DFT results

Task: estimate the PET-OMAD-S (machine-learned potential) result for HfWO4 (Pmmm).
Answer: incompressibility 244 GPa

Task: estimate the MACE-MPA-0+D3(BJ) (machine-learned potential) result for ScInAlN₃ (P3m1).
Answer: incompressibility 221 GPa